Simulation summary

HSE06 hybrid DFT gives Ni3Pt3Co2 (space group No. 8) a calculated band gap of 0.00 eV.

DFT (PBEsol) predicts that In5RhLu (space group No. 123) (constrained to the ScRhIn5 lattice) has a mean distance to the nearest neighbour of 2.825 Å and a mean distance from the Lu site to its 14 nearest neighbours of 3.221 Å.